Computed values

K2Si4O9 (P2_12_12_1)
functional: DFT-r2SCAN
computed minimum vertical gap between the valence and conduction bands: 4.92 eV

KAuTe (Cmcm), temperature: 600, doping: 20
functional: scattering in proportion to the density of states in r2SCAN with spin-orbit coupling
Seebeck coefficient at 600 K and an electron concentration of 10²⁰ cm⁻³ with a scattering rate proportional to the density of states: -92 uV/K
Seebeck coefficient α at 600 K for 10²⁰ cm⁻³ hole doping with relaxation time τ ∝ 1/DOS: 77 uV/K